The reaction RuO4 → RuO3* + O* at a full inhibitor layer of aniline (bound by aniline → C6H6N* + ½ H2; 5.4 per nm²) on bare Cu(111) (1.48 nm² cell) was studied in optB88-vdW//r2SCAN+rVV10 (remark: not checked against measurements; the top may be a constrained point on the way into the layer), where its transition-state energy relative to the separated reactants equals 3.21 eV and its change in transition-state energy on inhibition, inhibited minus uninhibited, most favourable site on each surface equals 5.11 eV.
Within r²SCAN, a Zn atom (bonded to 4 O; 2.47 Å from the defect) at interstitial H (charge +1; as a hydroxyl; nearest metals Zn at 2.5 Å, Zn at 2.6 Å, Zn at 2.6 Å, In at 2.7 Å and In at 3.2 Å) in low-density amorphous InGaZnO4 (5.24 g/cm³) (remark: such values missed their lab check; a learned potential made the glass; includes a lasting rearrangement of the glass) is found to have a QCC C_Q for Zn-67 of 18.2 MHz and an electric field gradient asymmetry parameter of 0.62.
Within r2SCAN+rVV10, the band of the Hf-O stretch of OH bonded to Hf (mixed with the torsion of OH bonded to Hf; one mode per cell) at the reacting site before the step OH* + CF3COOH → O2CCF3* + H2O on (-111) facet of monoclinic HfO2 hydroxylated to 2.3 terminal and 2.3 bridging OH sites per nm² (1.3 nm² cell) (remark: such values missed their lab check in r2SCAN+rVV10) is found to have a ν̃_harm of 536 cm⁻¹.
An O atom (bonded to 1 Ga and 2 Zn; 2.82 Å from the defect) at an O vacancy holding one H (charge +1; as H on metal; the missing O was bonded to 2 In, 1 Ga and 1 Zn; nearest metals In at 2.1 Å, In at 2.3 Å, Ga at 2.3 Å, Zn at 3.0 Å and Zn at 3.4 Å) in a-In–Ga–Zn–O with cation ratio In:Ga:Zn = 2:1:3 was studied in LAK on r2SCAN geometries (remark: such values missed their lab check; a learned potential made the glass), where its ¹⁷O quadrupolar coupling constant C_Q equals 2.13 MHz.
Within harmonic transition-state theory on rev-vdW-DF2, the reaction Ru(C2H5)(Cp)* → Ru(C2H5)* + (Cp)* on Ru(0001) (remark: this method missed its lab check on barriers) is found to have a lg(k_fwd/s⁻¹) at 200 °C of 9.6, a lg(k_fwd/s⁻¹) at 300 °C of 10.3, a lg(k_fwd/s⁻¹) at 400 °C of 10.8 and a log10 of the backward rate constant in site⁻¹ s⁻¹ at 300 °C and unit coverages of 3.8.
A C atom (in C4H12NO3Si; bonded to 3 H and N; one of 2 alike) of the adsorbed product of the step O-SiMe2(NMe2)* + O3 → O-SiMe(NMe2)(CH2-OOOH)* (earlier: SiMe2(NMe2)2 binds at O-H and loses NMe2 as HNMe2) on low-cristobalite SiO2 (101) facet terminated by single silanols at 4.9/nm² (coverage 0.61 per nm²) was studied in PBEsol ΔSCF on r2SCAN+rVV10 geometries (remark: its lab check passed, but had no case like this; the product may have lower forms), where its C 1s core-level binding energy (CLBE, from the surface's pre-adsorption vacuum level, aligned to one measured peak) equals 291.13 eV.
An O atom (neighbours Ga at 1.86 Å (which has 4 O), Zn at 2.04 Å (4 O), In at 2.13 Å (4 O), In at 2.46 Å (6 O); 2.4 Å from the defect) at an O vacancy holding one H (charge +1; as H on metal; the missing O was bonded to 1 In, 1 Ga and 2 Zn; nearest metals Zn at 2.0 Å, Zn at 2.0 Å, In at 2.2 Å, Ga at 2.5 Å and Zn at 3.4 Å) in a-In–Ga–Zn–O with cation ratio In:Ga:Zn = 1:1:2 was studied in r²SCAN (remark: not checked against measurements; a learned potential made the glass; without the cell's charged background, about 0.2 eV higher per unit of positive charge; with the core hole its sign may differ), where its initial-state O 1s core-level binding energy shift relative to the O average in the defect-free film equals 0.74 eV and its initial-state contribution to the O 1s binding energy shift, referenced to the same atom with no defect present equals 0.59 eV.
When NiB (Cmcm) is measured, the formation enthalpy is -46.4 kJ/mol (orthorhombic, 298 K). NiB (space group Cmcm) was studied in r2SCAN+rVV10//rev-vdW-DF2 (remark: not checked against measurements), where its enthalpy of formation equals -0.25 eV per atom.